Simulation summary

Formula	Case	Theory	Remark	Transition level above valence band (+2/+1) [eV]
cubic calcium fluoride	point defect Taᵢ	G0W0 from r²SCAN + r²SCAN relaxation energies	a lower state may be missing; spin-orbit coupling matters here, and is left out; less sure for a partly filled d or f shell; an unsure finite-size correction; the host's gap may be too narrow; not converged with the cell's size; not checked against measurements	8.34